First-principles data

When Hf(NEt2)4 adsorbed on dried amorphous SiO2, with strained, exposed Si and 1.4 free OH per nm² (coverage 0.34 per nm², reacted: HfC16H41N4 (with H from the surface, on O)) is calculated with ωB97M-V//r2SCAN+rVV10 (remark: the same calculation in r2SCAN+rVV10 missed its lab check; one small patch, and a learned potential made the glass; the surface is metastable, as it has a lower form; other products may be lower), the reactive adsorption energy E_ads vs. gas-phase adsorbate (more negative = stronger binding) is -2.67 eV. When InMe3 adsorbed on amorphous Al2O3 with 7.2 F per nm² (coverage 0.90 per nm², reacted: split into InC2H6 (on F) and CH3 (on Al), 1 In-C bond opened) is calculated with HSE06-D3//r2SCAN+rVV10 (remark: not checked against measurements; one small patch, and a learned potential made the glass; the surface is metastable, as it has a lower form; other products may be lower), the reactive adsorption energy E_ads vs. gas-phase adsorbate (more negative = stronger binding) is -1.84 eV. When COS on OH/H-terminated Si(100)-(2×1), one of each per dimer, with the OH groups all on one side of the dimer row (coverage 0.85 per nm², reacted: its O on 1 Si, its C on 1 Si, inserted into a surface bond, and in the surface 1 Si-Si bond opened) is calculated with r2SCAN+rVV10 (remark: not checked against measurements; other products may be lower), the reactive adsorption energy E_ads vs. gas-phase adsorbate (more negative = stronger binding) is -0.61 eV. When WCl6 on O-precovered Ru(0001) (quarter monolayer, hcp hollows, 2×2 periodicity) (coverage 0.99 per nm², reacted: split into WCl4 (on O and Ru) and 2 × Cl (on Ru), 2 W-Cl bonds opened) is calculated with r2SCAN+rVV10 (remark: not checked against measurements), the reactive adsorption energy E_ads vs. gas-phase adsorbate (more negative = stronger binding) is -6.18 eV. When SiMe3Cl adsorbed on bare monoclinic HfO2(001) (coverage 0.95 per nm², reacted: split into SiC3H9 (on O) and Cl (on Hf), 1 Si-Cl bond opened) is calculated with RPBE-D3//r2SCAN+rVV10 (remark: not checked against measurements; the surface is metastable, as it has a lower form; other products may be lower), the reactive adsorption energy E_ads vs. gas-phase adsorbate (more negative = stronger binding) is -2.37 eV. When atomic H adsorbed on Ge(100)-(2×1), with one H on each dimer atom (coverage 0.78 per nm², reacted: H2 (with H from the surface, unbound)) is calculated with RPBE-D3//r2SCAN+rVV10 (remark: not checked against measurements; other products may be lower), the reactive adsorption energy E_ads vs. gas-phase adsorbate (more negative = stronger binding) is -1.66 eV. We ran RPBE-D3//r2SCAN+rVV10 on HfCl4 on AlN(0001) with 75% of top Al sites capped by OH and 25% by H2O (coverage 1.00 per nm², reacted: split into HfCl3 (on O) and Cl (unbound), 1 Hf-Cl bond opened) (remark: not checked against measurements; the slab has an unscreened polarization field; the surface is metastable, as it has a lower form; other products may be lower) and found that its reactive adsorption energy E_ads vs. gas-phase adsorbate (more negative = stronger binding) is -1.82 eV. When N2O adsorbed on Ir(111)-(2×2)-O with 0.25 ML O in fcc hollows (coverage 0.98 per nm², reacted: split into N2 (on Ir) and O (on Ir), 1 N-O bond opened) is calculated with r2SCAN+rVV10 (remark: not checked against measurements; other products may be lower), the reactive adsorption energy E_ads vs. gas-phase adsorbate (more negative = stronger binding) is -2.41 eV. When SiF4 on Mo(110) bearing a (2×1) half layer of O at threefold sites (coverage 0.89 per nm², reacted: split into SiF3 (on O) and F (on Mo), 1 Si-F bond opened) is calculated with vdW-DF2 (remark: not checked against measurements; other products may be lower), the reactive adsorption energy E_ads vs. gas-phase adsorbate (more negative = stronger binding) is -0.53 eV. We ran rev-vdW-DF2 on Br2 adsorbed on bare RuAl(110) (coverage 1.00 per nm², reacted: split into 2 × Br (on Ru), 1 Br-Br bond opened) (remark: the same calculation in r2SCAN+rVV10 missed its lab check) and found that its reactive adsorption energy E_ads vs. gas-phase adsorbate (more negative = stronger binding) is -4.45 eV. When HfCp2Me2 adsorbed on W(110), with half a layer of O in threefold hollows (2×1) (coverage 0.88 per nm², reacted: split into HfC11H13 (on O) and CH3 (on W), 1 Hf-C bond opened) is calculated with rev-vdW-DF2 (remark: not checked against measurements; other products may be lower), the reactive adsorption energy E_ads vs. gas-phase adsorbate (more negative = stronger binding) is -1.86 eV. When XeF2 on bare C54-phase TiSi2(001) (coverage 0.64 per nm², reacted: split into Xe (on Ti) and 2 × F (on Ti), 2 Xe-F bonds opened) is calculated with r2SCAN+rVV10 (remark: not checked against measurements; the thin slab distorts; the surface is metastable, as it has a lower form), the reactive adsorption energy E_ads vs. gas-phase adsorbate (more negative = stronger binding) is -8.79 eV. When benzaldehyde adsorbed on amorphous Si3N4 with 4.3 NH2 and 4.3 NH per nm² (coverage 0.86 per nm², reacted: its O on 1 Si, 1 of its C on 1 N, inserted into a surface bond, and in the surface 1 Si-N bond opened and 1 Si-N bond formed) is calculated with rev-vdW-DF2//r2SCAN+rVV10 (remark: not checked against measurements; one small patch, and a learned potential made the glass; the surface is metastable, as it has a lower form; other products may be lower), the reactive adsorption energy E_ads vs. gas-phase adsorbate (more negative = stronger binding) is -1.25 eV. We ran HSE06-D3//r2SCAN+rVV10 on O3 on a suspended single layer of MoS2 (coverage 0.72 per nm², reacted: split into O (on S) and O2 (unbound), 1 O-O bond opened) (remark: not checked against measurements; other products may be lower) and found that its reactive adsorption energy E_ads vs. gas-phase adsorbate (more negative = stronger binding) is -2.61 eV. We ran RPBE-D3//r2SCAN+rVV10 on adsorbed SF4 on clean anatase-TiO2(101) (coverage 0.86 per nm², reacted: split into SF3 (on O) and F (on Ti), 1 S-F bond opened) (remark: not checked against measurements) and found that its reactive adsorption energy E_ads vs. gas-phase adsorbate (more negative = stronger binding) is -0.68 eV.